First-principles data

crystal; case; functional; remark; intensity-weighted mean harmonic frequency [cm^-1]
(101) surface of α-cristobalite SiO2 with 4.9 Q³ silanols/nm²; band of the antisymmetric deformation of CH3 bonded to Si (6 modes per cell) at the reacting site before the step O-SiMe3* + SiCl4 → O-SiCl3* + SiMe3Cl (earlier: SiMe3(NMe2) binds at O-H and loses NMe2 as HNMe2), 1.6 nm² cell; rev-vdW-DF2; such values missed their lab check in r2SCAN+rVV10; 1414